r2SCAN run on Sr2MgRuO6 in C2/m finished: magnetisation = 0.19 T, spin polarisation at Fermi level = 100 %
r2SCAN run on SrGdSi4N7 in P63mc finished: magnetisation = 0.52 T
r2SCAN run on LaGd3O4Cl4 in Amm2 finished: magnetisation = 0.38 T
r2SCAN+rVV10 run on EuI2 (europium diiodide) in Pnma finished: magnetisation = 0.67 T
r2SCAN+U run on langasite-type Sr3Fe3TaSi2O14 finished: magnetisation = 0.19 T